optB88-vdW//rev-vdW-DF2 gives the reaction Rh(C2H4)2(acac)* → Rh(CH3C(O)CHC(CH2)O)(C2H4)2* + H* on Rh(211) precovered with 7.3 CO per nm² (1.78 nm² cell, acac: acetylacetonate) (remark: the same calculation in rev-vdW-DF2 missed its lab check on clean surfaces' barriers) an intrinsic activation energy of the surface step, from the adsorbed reactant of 0.81 eV and an energy of the activated complex relative to the reactant in the gas phase of -1.03 eV.

HSE06 on r²SCAN geometries predicts that an O atom (bonded to 2 In and 1 Ga at 1.81 to 2.10 Å) in amorphous indium-gallium oxide (1:2 In:Ga) (no defects, quench #8) (remark: such values missed their lab check; a learned potential made the glass) has a C_Q(¹⁷O) of 5.19 MHz.